Ga1 In1 O4 Zn1 [P2/m], Oᵢ-Hᵢ, Ga and Zn ordered in rows, charge -1, C1 but nearly Cs symmetry, local vibrational mode: the 2nd highest of 4 found about its light atoms, a bend or wag of H across its bond to O by r2SCAN (remark: the defect has a further local mode, which wasn't calculated) → KE(defect H)/KE(mode) 0.70, KE(defect O)/KE(mode) 0.15, modal KE fraction (O neighbor, 2.36 Å from defect O) 0.07
clean TiN(100) surface, ordered monolayer of the thiol C12H10S (R-SH → RS* + ½ H2, R = biphenyl-4-yl) by rev-vdW-DF2 (remark: not checked against measurements; a small difference, which magnifies errors) → grafting energy per additional molecule between grafting densities of 3.20 and 3.74 nm⁻² (negative = favourable) -0.9 eV, grafting energy per additional molecule between grafting densities of 3.74 and 4.48 nm⁻² (negative = favourable) -0.7 eV
adsorbed platinum cluster of 2 atoms on clean MgO(100), unreacted on the surface by r²SCAN+rVV10 (remark: this method missed its lab check) → energy of the heaped or upright form less the flat-lying form -0.01 eV
Si(100) slab with HF uptake of 6.8 molecules per square nanometre, built from the bare p(2×2) surface with buckled dimers, removal of one surface atom as SiF3(g), periodic surface cell, 1.18 nm² in area by r²SCAN+rVV10 (remark: not checked against measurements; a rebuilt layer, which a real surface needn't reach; an upper bound) → energy cost of removal at the easiest site found, with any ligands abstracted from the surface 3.22 eV
bare Cu(111), ordered monolayer of the carboxylic acid C13H23F3O2 (R-COOH → RCOO* + ½ H2, R = 12,12,12-trifluorododecyl), 3.64 molecules per nm², 1 per cell by optB88-vdW on rev-vdW-DF2 geometries (remark: not checked against measurements) → grafting energy per molecule from the vapour onto the ungrafted surface (favourable when negative) -2.03 eV
a-InGaZnO (In:Ga:Zn = 1:3:2), Zn atom (bonded to 5 O; 3.80 Å from the defect) at interstitial H (charge -1; as H on metal; nearest metals Zn at 1.7 Å, Zn at 2.1 Å, Ga at 2.5 Å, In at 3.2 Å and Zn at 3.4 Å) by HSE06 on r²SCAN geometries (remark: such values missed their lab check; a learned potential made the glass; usually not the lowest form at this charge) → C_Q(⁶⁷Zn) -21.9 MHz
gaseous TaO(OMe)3, name: trimethoxooxotantalum by ωB97M-V//ωB97X-D3(BJ) → weight of O-centered 2p orbitals in the vertical-ionization hole orbital 78 %, weight of H-centered 1s orbitals in the vertical-ionization hole orbital 14 %, weight of C-centered 2p orbitals in the vertical-ionization hole orbital 7 %, root-mean-square (RMS) radius of the orbital from which the electron is removed in vertical ionization 2.5 angstrom
substitutional fluorine impurity (F_O) in amorphous In-Ga-Zn-O of composition In:Ga:Zn = 2:2:1, O site with In nearest neighbors at 2.10, 2.11, 2.16 and 2.65 Å before doping, E_C − E_F = 0, energies referred to ½F₂ and ½O₂ by r2SCAN (remark: a learned potential made the glass; not checked against measurements; one site in one model; in a larger cell the conduction band may take its electrons; includes a lasting rearrangement of the glass) → E_form, charge state -1 -0.18 eV
gas-phase reaction La(OEt)3 → LaH(OEt)2 + MeCHO by r²SCAN-D4//PBE0-D3(BJ) (remark: not checked against measurements) → enthalpy change of the reaction at 298 K 246.9 kJ mol⁻¹
B1-phase Al₀.₆₇Sc₀.₃₃N with Y occupying 2.08% of cation sites, zero pressure, one Al₃₁Sc₁₆YN₄₈ SQS by r²SCAN+rVV10 (remark: this method missed its lab check) → energy referenced to the wurtzite polymorph 112.5 meV per formula unit
amorphous SiO2 with 4.1 OH per nm², N atom (in a molecule with no bond to the surface; bonded to 2 C and Si; accepting an H bond from O) of intact adsorbed SiH3(NiPr2), coverage 0.69 per nm² by r²SCAN ΔSCF on r²SCAN+rVV10 geometries (remark: not checked against measurements; one small patch, and a learned potential made the glass; the surface is metastable, as it has a lower form; at best metastable, as a reacted form is lower) → N 1s XPS chemical shift vs. the N atom bonded to 2 C and Si in the free SiH₃(NiPr₂) molecule 0.72 eV, initial-state part of the N 1s shift (relative to N bonded to 2 C and Si in gaseous SiH3(NiPr2)) 1.47 eV, final-state (screening) part of the N 1s shift (relative to N bonded to 2 C and Si in gaseous SiH3(NiPr2)) -0.75 eV
gaseous dicobalt octacarbonyl (Co2(CO)8), C atom (bonded to O and 2 Co; one of 8 alike), isolated-molecule calculation by r²SCAN+rVV10 → d(C–O) 1.16 angstrom, shortest C–Co bond 1.93 angstrom, length of the longest carbon–cobalt bond 1.94 angstrom